Within DD-r2SCAN, W incorporated on the Ga sublattice (WGa) in wurtzite GaN (P6<sub>3</sub>mc, hexagonal) (net spin 1 μB at charge +2 and 2 μB at charge +1) (remark: such values missed their lab check) is found to have an emission width at 0 K (electron capture at charge +2) of 0.46 eV and an emission width at 0 K (hole capture at charge +1) of 0.47 eV.
Within r2SCAN+rVV10, wurtzite GaN with 33.3% La on the cation sublattice ((0001) film at -3% biaxial strain, one quasi-random Ga32La16N48 cell, single domain) (remark: not checked against measurements) is found to have a piezoelectric constant e31 of -1.01 C/m², a piezoelectric constant e15 of -0.80 C/m² and a piezoelectric constant e31,f of a clamped film of -0.74 C/m².
the transition structure for the gas-phase conversion of H<sub>2</sub>O and Si(OCH<sub>3</sub>)(OSiH<sub>3</sub>)<sub>3</sub> into CH<sub>3</sub>OH and Si(OH)(OSiH<sub>3</sub>)<sub>3</sub> (singlet path; second reactant: a molecular model of a methoxy group; surface modeled: silica) was studied in ωB97X-D3(BJ), where its Si-O distance (forming bond) equals 1.89 Å and its Si-O Mayer bond order (forming bond) equals 0.85.
wurtzite AlN with 4.17% Zn on the cation sublattice and 4.17% O on the anion sublattice (stress-free, one quasi-random Al46Zn2N46O2 cell) was studied in DFT (LDA) (remark: the same calculation in r2SCAN+rVV10 missed its lab check), where its optical permittivity perpendicular to c equals 4.45 and its optical permittivity along c equals 4.67.
O_i in a stack of amorphous SiO<sub>2</sub> between Ru(0001) electrodes at 1.1 excess O per square nanometre (3.5 Å inside the electrode from interface 1, 10.5×10¹³ per cm²) was studied in DFT-r2SCAN (remark: one site in one model; only its sign was checked against measurements), where its shift of the electron barrier (positive if the effective work function rises) equals -0.08 eV.
Within HSE06 on r2SCAN geometries, an O atom (bonded to 3 In at 2.09 to 2.17 Å) in reduced-density amorphous InGaZnO<sub>4</sub> (ρ = 5.53 g cm⁻³) (defect-free, quenched sample 1) (remark: such values missed their lab check; a learned potential made the glass) is found to have a quadrupole coupling C_Q of ¹⁷O of 6.22 MHz.
C at the asymmetric 35.4° grain boundary (1 -4 1)/(-11 -4 5) (Σ27) in fcc Cu (lowest arrangement found, 2.46 solute atoms per nm²) was studied in DFT-r2SCAN (remark: the solute changed the boundary's structure), where its shortest C-Cu distance equals 1.96 Å, its mean Bader charge of the C solute atoms equals -0.68 e and its mean Voronoi volume of the C solute atoms equals 7.5 Å³.
The initial uptake of Hf(NO3)4 after the inhibitor bis(dimethylamino)dimethylsilane (100 Pa; a full layer wherever it stays) on clean W(110) vs. a-Si<sub>3</sub>N<sub>4</sub> bearing 4.3 NH<sub>2</sub>/nm² and 4.3 NH/nm² (precursor at 10 Pa) was studied in transition-state theory on rev-vdW-DF2//r2SCAN+rVV10 (no better than guessing on published processes) (remark: this method missed its lab check on sticking probabilities; first steps on ideal surfaces, not a film's selectivity; one patch of a glass that a learned potential made; the slab has a lower form; this approach missed its lab check on selectivity; uptake on Si3N4 may be too high; uptake on W(110) may be too high), where its log10 of the uptake rate on W(110) over that on Si3N4 (250 °C) equals 2.7 and its log10 of the uptake rate on W(110) over that on Si3N4 (350 °C) equals 3.4.